formula  system  method  remark  initial-state ΔBE(Ga 1s) vs. the Ga mean in the defect-free film [eV]  initial-state Ga 1s core-level binding energy shift relative to the same atom in the defect-free structure [eV]
low-density a-InGaZnO4 (ρ = 5.53 g/cm³)  Ga atom (bonded to 4 O; 3.58 Å from the defect) at interstitial H (charge -1; as H on metal; nearest metals Zn at 1.7 Å, In at 1.9 Å, Zn at 2.9 Å, In at 2.9 Å and In at 3.4 Å)  r²SCAN  not checked against measurements; a learned potential made the glass; usually not the lowest form at this charge; without the cell's charged background, about 0.2 eV higher per unit of positive charge; with the core hole its sign may differ  0.23  0.02